Computed values

When calcite-type BO3Yb is calculated with HSEsol (remark: 4f levels left out), the calculated minimum direct band gap is 7.333 eV and the median optical excitation energy is 13.10 eV. We ran RS-DDH on C2H6Br5SeTa (Cmc21) (at p = 4 GPa) and found that its calculated minimum direct band gap is 3.147 eV. When MgZnSn2Sb4 (I-4) is calculated with HISS, the calculated minimum direct band gap is 1.057 eV. When LuBiO4 (P21/c) is calculated with HSE06, the calculated minimum direct band gap is 2.426 eV. We ran HSE06+D3 on C3H5AuClN (P21/m) (at p = 8 GPa) and found that its calculated minimum direct band gap is 4.008 eV and its hole effective mass (harmonic mean over directions) is 1.545 mₑ. We ran r²SCAN0 on BrF3Ge (Cmc21) (at p = 3 GPa) and found that its calculated minimum direct band gap is 6.236 eV. Experimentally, CdO3Sn (R-3) has a band gap of 3.07 eV (ilmenite). When ilmenite CdO3Sn is calculated with HLE16, the calculated minimum direct band gap is 2.464 eV. When Au2I4KTl (I222) is calculated with LC-ωPBE, the calculated minimum direct band gap is 8.042 eV. We ran HSE06 on AgBiSe4Si (I-4) and found that its calculated minimum direct band gap is 1.971 eV and its hole effective mass (harmonic mean over directions) is 0.491 mₑ. We ran WC on Pb2SnSTeSe (Cmcm) (remark: doubtful: the gap is so narrow that the bands may be crossed or inverted) and found that its calculated minimum direct band gap is 0.101 eV. When AuLiO4Sr2 (P4/mmm) is calculated with HSE06, the calculated minimum direct band gap is 3.042 eV and the hole effective mass (harmonic mean over directions) is 1.336 mₑ. As measured, unstrained P2SiZn (I-42d) has a smallest direct gap of 3.03 eV (80 K, thermoreflection). When chalcopyrite P2SiZn (+0.8% equibiaxial strain in (001)) is calculated with PBEsol, the calculated minimum direct band gap is 1.076 eV. We ran GW (G0W0@PBE) on CO2 (Pa-3) (at 3 GPa) and found that its calculated minimum direct band gap is 10.63 eV. When CaHLi2P (Cmcm) is calculated with GW (G0W0@HSE06), the calculated minimum direct band gap is 3.013 eV. We ran M06-2X on B4SbAsP2 (Pm) (+4.5% shear strain between [010] and [001]) and found that its calculated minimum direct band gap is 3.433 eV. We ran GW (G0W0@r²SCAN) on Ag2CaGeS2Se2 (Fmm2) and found that its calculated minimum direct band gap is 2.259 eV. When ordered Ga0.625Al0.375Se0.625S0.375 (P3m1) (at p = 4.5 GPa) is calculated with HSE12, the calculated minimum direct band gap is 2.770 eV. We ran v2-sregTM on C5H12Se4 (I-4) and found that its calculated minimum direct band gap is 3.669 eV. When ordered Mg0.4Zn0.6S0.4Te0.6 (R3m) is calculated with evGW@r²SCAN, the calculated minimum direct band gap is 2.218 eV. We ran B3PW91 on C2H2N2O (Pnma) and found that its calculated minimum direct band gap is 5.703 eV. We ran HSE06+D3(BJ) on C3H5N3O8 (Cmc21) (-1% biaxial strain in the (001) plane) and found that its calculated minimum direct band gap is 5.625 eV. We ran rev-vdW-DF2 on ordered Ge0.75Si0.25C (P-6m2) (+2% [11-20] uniaxial strain) and found that its calculated minimum direct band gap is 1.335 eV. We ran GLLB-SC on Ba2Cl2PTl (P-6m2) (-0.75% [1-100] uniaxial strain) and found that its calculated minimum direct band gap is 2.019 eV. We ran HSE06 on Ca2BiNbO6 (C2/m) (-2% uniaxial strain along [010]) and found that its calculated minimum direct band gap is 3.161 eV, its hole effective mass (harmonic mean over directions) is 0.521 mₑ, its strain energy per atom is 3.075 meV per atom and its uniaxial stress σ (positive in tension) is -3.321 GPa. When Br6PdTe2 (P-1) is calculated with LDA, the calculated minimum direct band gap is 1.241 eV. We ran LDA on BC4CuN4 (P-43m) (+2% (110) biaxial strain, out-of-plane dimension fixed) and found that its calculated minimum direct band gap is 3.292 eV. When In5LiS4Se4 (P-42m) is calculated with evGW0@r²SCAN, the calculated minimum direct band gap is 2.394 eV. When pyrochlore Bi2O7Sn2 (Fd-3m) (+2% [110] uniaxial strain) is calculated with HSE06, the calculated minimum direct band gap is 4.149 eV and the median optical excitation energy is 7.343 eV. When CaIn2S4 (Fd-3m) is measured, the band gap is 1.98 eV. When CaIn2S4 (R3m) is calculated with HSE06+D3(BJ), the calculated minimum direct band gap is 1.826 eV. When AuSbO2 (R-3m) (-2% biaxial strain in the (0001) plane) is calculated with HSE06, the calculated minimum direct band gap is 2.537 eV. When O12Sn3SrTi4 (Amm2) (at p = 12 GPa) is calculated with HSE06, the calculated minimum direct band gap is 1.858 eV. We ran revPBE0 on Al4As4B3P3 (R3m) and found that its calculated minimum direct band gap is 2.096 eV.